Calculated properties

[r²SCAN+rVV10] P21/c ZrO2 with 12.5% of the cations replaced by Pr, charge-balanced by O vacancies at 3.12% site concentration, stress-free, one quasi-random Zr28Pr4O62 cell: crystallographic density = 5.889 g/cm^3, effective IR-active phonon frequency = 327 cm⁻¹
[PBEsol] ZrSi2 (Cmcm, No. 63), randomly distributed substitutional F on Si sites, 5.9 per 100 lattice sites, or 9% of the Si sites (remark: many defects may have changed form on relaxing): volumetric mass density = 4.92 g/cm^3, volume change relative to the perfect crystal with the same number of lattice sites (uncertainty at least 0.5 percentage points) = 0.5 %
[rev-vdW-DF2] solid Fe(C11H16N)2 (C11H16N has SMILES c1cc[c-](CN2CCCCC2)c1), molecular crystal, space group P21/c, 2 formula units per primitive cell: dens. = 1.327 g/cm^3, lattice repeat distance along the unique axis = 11.317 angstrom, lowest optic mode frequency at the Brillouin-zone centre = 29 cm⁻¹
[PBEsol] NiSi2 (Fm-3m, No. 225), randomly distributed substitutional Cu on Si sites, 12.1 per 100 lattice sites, or 18% of the Si sites: volumetric mass density = 5.50 g/cm^3, volume change relative to the perfect crystal with the same number of lattice sites (uncertainty at least 0.5 percentage points) = -1.5 %
[PBEsol] CuAl2 (I4/mcm), randomly placed Sb atoms on Al sites, 11.9 per 100 lattice sites, or 18% of the Al sites (remark: not fully relaxed): volumetric mass density = 5.38 g/cm^3, volume change relative to the perfect crystal with the same number of lattice sites (uncertainty at least 0.5 percentage points) = 7.6 %
[rev-vdW-DF2] solid In2(C4H11OSi)2(CH2SiMe3)4 (C4H11OSi has SMILES C[Si](C)(C)C[O-], CH2SiMe3 has SMILES C[Si](C)(C)[CH2-]), molecular crystal, space group P-1, 2 formula units per primitive cell, hypothetical packing copied from the Ga analogue: dens. = 1.307 g/cm^3, lowest optic mode frequency at the Brillouin-zone centre = 25 cm⁻¹
[PBEsol] Al3Sc (Pm-3m, No. 221), randomly distributed substitutional Mo on Sc sites, 2.9 per 100 lattice sites, or 12% of the Sc sites: volumetric mass density = 3.29 g/cm^3, volume change relative to the perfect crystal with the same number of lattice sites (uncertainty at least 0.5 percentage points) = -1.9 %
[r²SCAN+rVV10] m-phase Hf0.5Zr0.5O2 (P21/c) containing aluminum at 6.25% and tantalum at 6.25% of all cations, clamped to the polar phase's (001) plane at 0% biaxial strain, in its own lowest orientation, one quasi-random Hf14Zr14Al2Ta2O64 cell: crystallographic density = 7.963 g/cm^3, effective IR-active phonon frequency = 342 cm⁻¹
[PBEsol] amorphous Rh35Ta65, melt-quenched (remark: a learned potential made the glass): mass-to-volume ratio m/V = 15.4 g/cm^3
[PBEsol] Ir (Fm-3m, No. 225), randomly distributed substitutional V on Ir sites, 2.9 per 100 lattice sites: volumetric mass density = 22.2 g/cm^3, volume change relative to the perfect crystal with the same number of lattice sites (uncertainty at least 0.5 percentage points) = -0.3 %
[rev-vdW-DF2] solid La(C12H24N3)3 (C12H24N3 has SMILES CC(C)N=C([N-]C(C)C)N1CCCCC1), molecular crystal, space group P-1, 2 formula units per primitive cell, hypothetical packing copied from the Ce analogue: dens. = 1.236 g/cm^3
[PBEsol] Ru (P63/mmc, No. 194), randomly distributed substitutional Sn on Ru sites, 12.0 per 100 lattice sites: volumetric mass density = 12.2 g/cm^3, volume change relative to the perfect crystal with the same number of lattice sites (uncertainty at least 0.5 percentage points) = 5.7 %
[rev-vdW-DF2] solid Zn2(C17H32N3)2(Et)2 (C17H32N3 has SMILES CCN(CC)C(=NC1CCCCC1)[N-]C1CCCCC1), molecular crystal, space group P-1: dens. = 1.252 g/cm^3, lowest optic mode frequency at the Brillouin-zone centre = 28 cm⁻¹
[PBEsol] NiSi (Pnma, No. 62), randomly distributed substitutional Ti on Ni sites, 6.2 per 100 lattice sites, or 12% of the Ni sites (remark: a cell changed shape, which a film might not allow): volumetric mass density = 5.76 g/cm^3, volume change relative to the perfect crystal with the same number of lattice sites (uncertainty at least 0.5 percentage points) = 4.1 %
[PBEsol] Zr2Si (I4/mcm, No. 140), anti-site disordering, long-range order parameter 0.74, where 1 is ordered and 0 random: volumetric mass density = 6.07 g/cm^3, volume change relative to the perfect crystal with the same number of lattice sites (uncertainty at least 0.5 percentage points) = 1.6 %
[PBEsol] TiN (Fm-3m, No. 225), randomly distributed substitutional F on N sites, 12.0 per 100 lattice sites, or 24% of the N sites: volumetric mass density = 5.29 g/cm^3, volume change relative to the perfect crystal with the same number of lattice sites (uncertainty at least 0.5 percentage points) = 6.1 %
[rev-vdW-DF2] solid Ga2(C5H9O2)2(C4H9)4 (C5H9O2 has SMILES [O-]CC1CCCO1, C4H9 has SMILES [CH2-]C(C)C), molecular crystal, space group P-1, 1 formula unit per primitive cell, hypothetical packing copied from the Al analogue: dens. = 1.305 g/cm^3, lowest optic mode frequency at the Brillouin-zone centre = 27 cm⁻¹
[r²SCAN+rVV10] P21/c Hf0.25Zr0.75O2 with 12.5% of the cations replaced by La, charge-balanced by O vacancies at 3.12% site concentration, stress-free, one quasi-random Zr21Hf7La4O62 cell: crystallographic density = 6.757 g/cm^3, effective IR-active phonon frequency = 321 cm⁻¹
[r²SCAN+rVV10] polar orthorhombic (Pca21) ZrO2 with V on 3.12% of the cation sites and N on 1.56% of the anion sites, stress-free, one quasi-random Zr31VO63N cell: crystallographic density = 5.979 g/cm^3, effective IR-active phonon frequency = 303 cm⁻¹
[PBEsol] Rh65Ti35 in amorphous form, melt-quenched (remark: one sample is partly crystalline; a learned potential made the glass): mass-to-volume ratio m/V = 9.61 g/cm^3
[rev-vdW-DF2] solid Zn4(C5H9O2)4(Et)4 (C5H9O2 has SMILES [O-]CC1CCCO1), molecular crystal, space group I41/a, 2 formula units per primitive cell: dens. = 1.534 g/cm^3, lattice constant a = 17.240 Å, lattice constant c = 11.396 Å, lowest optic mode frequency at the Brillouin-zone centre = 15 cm⁻¹
[rev-vdW-DF2] solid Fe2(iPr-amd)4, molecular crystal, space group C2/c, 2 formula units per primitive cell: dens. = 1.219 g/cm^3, lattice repeat distance along the unique axis = 9.560 angstrom
[r²SCAN+rVV10] m-phase HfO2 (P21/c) containing yttrium at 6.25% and vanadium at 6.25% of all cations, stress-free, one quasi-random Hf28Y2V2O64 cell: crystallographic density = 9.488 g/cm^3, effective IR-active phonon frequency = 326 cm⁻¹
[PBEsol] CoSi2 (Fm-3m, No. 225), anti-site disordering, long-range order parameter 0.74, where 1 is ordered and 0 random, begun with parallel moments (remark: not fully relaxed): volumetric mass density = 4.94 g/cm^3, volume change relative to the perfect crystal with the same number of lattice sites (uncertainty at least 0.5 percentage points) = 3.1 %